r²SCAN run on PdSc16W15N48 [P1, no. 1] finished: ΔH_f = -1.03 eV atom⁻¹
HSE run on Ti2SnO6 [P4_2/mnm, no. 136] finished: volume per atom = 10.9 Å³ per atom